First-principles data

Compound  Symmetry  System  Functional  Remark  Result
chalcopyrite As<sub>2</sub>GeZn  -  As on the Ge site  r2SCAN with HSE06 band edges  -  number of unpaired electrons in the +1 charge state 0.00; number of unpaired electrons in the 0 charge state 1
cubic ordered Cd<sub>0.25</sub>Zn<sub>0.75</sub>Se  P-43m  Zn vacancy  r2SCAN with HSE06 band edges  -  number of unpaired electrons in the +2 charge state 0.00; number of unpaired electrons in the -1 charge state 1; number of unpaired electrons in the -2 charge state 0.00
BaGa4O7  Pmn21  K on Ba's site  r2SCAN with HSE06 band edges  further charges may be stable  number of unpaired electrons in the 0 charge state 1; number of unpaired electrons in the -1 charge state 0.00
rhombohedral ordered Ga<sub>0.5</sub>Al<sub>0.5</sub>Sb  R3m  interstitial Sb  r2SCAN+rVV10 with HSE06 band edges  -  number of unpaired electrons in the +1 charge state 0.00; number of unpaired electrons in the 0 charge state 1; number of unpaired electrons in the -1 charge state 0.00